HSE gives HfZrTa2N4 [Pmm2] (remark: doubtful: it includes the strain energy of another functional's geometry) an E$_{form}$ of -1.47 eV per atom.